Relaxed structures from a DFT study of an ordered monolayer of the amine C10H6F17N (R-NH2 → RNH2*, R = 1H,1H,2H,2H-perfluorodecyl) on bare hexagonal La2O3(0001)

They can include metastable forms, forms that only their symmetry keeps from distorting, and reference structures, such as a clean host or a free molecule. Many lattices were held, and may come from another functional. Learned potentials proposed many of the starting structures, and made any amorphous part.

A slab (10 C, 17 F, 6 H, 12 La, 1 N and 18 O atoms), relaxed in rev-vdW-DF2 with the first 15 atoms held:
64
Lattice="-5.893 -3.4023 0 0 -6.8046 0 0 0 42" pbc="T T F"
O -1.966 -5.671 1
O -3.93 -2.269 1
O -0.001 -2.269 1
La -3.93 -4.537 1.603
La -0.001 -4.537 1.603
La -1.965 -1.135 1.603
O -3.931 -6.804 3.106
O -0.002 -6.804 3.106
O -1.966 -3.402 3.106
La -1.969 -5.674 4.585
La -3.933 -2.271 4.585
La -0.005 -2.271 4.585
O -3.933 -4.539 5.241
O -0.004 -4.539 5.241
O -1.968 -1.137 5.241
O -3.938 -9.077 7.015
O -1.967 -5.667 7.039
O -0.003 -2.276 7.034
La -5.887 -7.946 7.691
La -3.936 -4.53 7.691
La -1.977 -1.141 7.687
O -3.919 -6.814 9.173
O -1.982 -3.38 9.185
O -0.011 -0.022 9.176
La -1.972 -5.673 10.637
La -0.013 -2.265 10.657
La -3.92 -2.265 10.771
O -3.933 -4.592 11.321
O -0.038 -4.519 11.299
O -1.938 -7.909 11.368
H -4.941 -3.302 13.367
N -4.228 -2.57 13.446
H -3.135 -6.907 13.679
H -5.493 -7.752 13.771
H -3.413 -3.039 13.856
C -4.698 -8.287 14.317
C -3.526 -7.348 14.612
F -4.843 -5.388 14.924
F -2.226 -4.672 15.037
H -2.703 -7.911 15.081
H -5.117 -8.662 15.267
C -3.945 -6.242 15.55
C -2.755 -5.383 16.092
F -1.791 -6.242 16.544
F -4.597 -6.761 16.651
F -1.551 -2.67 16.708
F -4.121 -3.573 16.827
C -3.108 -4.389 17.256
C -1.919 -3.485 17.745
F -0.873 -4.292 18.078
F -3.543 -5.12 18.319
F -0.561 -0.962 18.505
F -3.273 -8.539 18.615
C -2.264 -2.577 18.985
C -1.06 -1.721 19.525
F -2.692 -3.369 20.01
F -0.086 -2.571 19.964
F -5.657 -9.279 20.29
F -2.404 -6.697 20.302
C -1.432 -7.564 20.709
C -0.247 -6.695 21.251
F -5.137 -4.066 21.716
F -1.904 -1.498 21.755
F -0.715 -5.933 22.266
